## La2Mg4CoRh (space group Amm2)
r2SCAN results
worst-axis resistivity scaling figure of merit ρ0 × λ: 30.5 ×10⁻¹⁶ Ω m²
transport spin polarization: 11 %

## rhombohedral Mg4Au2In (space group R-3m)
r2SCAN results
σ_abs/V for a small spherical nanoparticle in water at λ = 400–700 nm: 11 μm²/μm³
σ_abs/V for a small spherical nanoparticle in water at λ = 700–1350 nm: 3.3 μm²/μm³